Computed values

Calculations on the Cu2TlTe3 (021) surface [No. 9] with r2SCAN+rVV10 yield a surface formation energy of 0.5 J/m^2.
With r²SCAN, we obtain for BeBaSiO4 [No. 8] (remark: without LO-TO splitting) an ω_max(Γ) of 975 1/cm.
With r2SCAN+rVV10, we obtain for the In2ZnGeN4 (010) surface [No. 7] a VBM depth below vacuum (semi-local functional) of 5.45 eV and a CBM depth below vacuum (semi-local functional) of 4.52 eV.
With r²SCAN, we obtain for lead nickelate [No. 161] a maximum atomic magnetic moment μ_max of 1.57 Bohr magnetons, a Js of 0.00 T, an abs((N_↑ − N_↓)/(N_↑ + N_↓)) at EF of 0.00 % and a magnetic energy difference ΔE = E_other − EFM (lowest-energy other order) of -81 meV per magnetic atom.
With r²SCAN, we obtain for the Al3AgAs2Te2 (114) surface [No. 115] (remark: on (114), next to Al and Te) an Ea(H2(g) dissociative adsorption, r2SCAN) of 0.626 eV, a dissociation barrier of adsorbed H2 (r2SCAN) of 0.71 eV, an energy of the H2 dissociation transition state with the r2SCAN functional of 0.63 eV and a r2SCAN energy of H2 fragments coadsorbed on neighboring sites of 0.32 eV.
With r²SCAN, we obtain for Ga3ZnCa [No. 107] a shear modulus of 41 GPa and a modulus of elasticity in tension of 102 GPa.
With r2SCAN+U, we obtain for CaNiPd3O8 [R-3m] a maximum atomic magnetic moment μ_max of 1.72 Bohr magnetons, a Js of 0.00 T and a magnetic energy difference ΔE = E_other − EFM (lowest-energy other order) of -2 meV per magnetic atom.
With r2SCAN, for its lowest face, we obtain for InMoZr2 [No. 123] a γs of 1.47 J/m^2 and a work function Φ of 3.63 eV.
Calculations on PrNi2Sb2 [P4/nmm] with r²SCAN (remark: 4f moments left out) yield a net magnetic moment μ of 0.0 μB per atom.
With HSE06, we obtain for AlCdCuTe3 [No. 20] a calculated band gap Eg of 1.9 eV.
With r²SCAN, we obtain for the (110) surface of Sc3Ge2 [P4/mbm] a surface formation energy of 1.5 J/m^2.
Calculations on BaTlNaO3 [No. 9] with r²SCAN yield a shear modulus of 30 GPa and a modulus of elasticity in tension of 80 GPa.